First-principles data

- Zr6In2N (Fm-3m): PET-OMAD-S (machine-learned potential) volume 19.5 Å³ per atom
- BaAuGaSn$_2$ (I4mm): r2SCAN meta-GGA volume 26.3 Å³ per atom